Simulation summary

Hf2ZrSnSe4S4 (space group C2/m) by r2SCAN (remark: doubtful: it includes the strain energy of another functional's geometry) -> formation energy per atom -1.3 eV/atom
RbK₂LaCl₆ (space group R3) by rSCAN (remark: doubtful: it includes the strain energy of another functional's geometry) -> formation energy per atom -2.4 eV/atom
VCr3 (space group Immm) by revTPSS (remark: doubtful: it includes the strain energy of another functional's geometry) -> formation energy per atom 0.0 eV/atom
SrN$_{6}$ (space group Fddd, no. 70) by r2SCAN+D3(BJ) -> formation energy per atom -0.3 eV/atom [measured: formation enthalpy 8.8 kJ/mol, or 0.013 eV/atom (298 K)]
V$_{4}$GaC$_{2}$As (space group P$\bar{6}$m2, no. 187) by SOGGA -> formation energy per atom -0.6 eV/atom
Cs$_{2}$SrMgBi$_{2}$ (space group P$\bar{4}$m2, no. 115) by PBEsol+D3 -> formation energy per atom -0.6 eV/atom
PbSi$_{4}$C (space group Imm2, no. 44) by PET-OMat-S (machine-learned potential) -> formation energy per atom 0.5 eV/atom
ordered Mo$_{0.5}$W$_{0.5}$Au$_{4}$ (space group Cmmm, no. 65) by HSE06 -> formation energy per atom 0.2 eV/atom